DFT results

C3Hf4 [No. 166] by DFT-LDA => electronic DOS in a window of about ±0.2 eV centered on the Fermi energy 0.365 states/eV per atom
SnZr3(111) surface [No. 221], 12.7 Å film by HSE06 hybrid DFT => electronic DOS in a window of about ±0.2 eV centered on the Fermi energy 0.819 states/eV per atom